[r²SCANh] RaAlSiH in P63mc: V/N = 23.8 Å³/atom
[r²SCAN+rVV10] Rb2KYBr6 in P42/m: V/N = 33.8 Å³/atom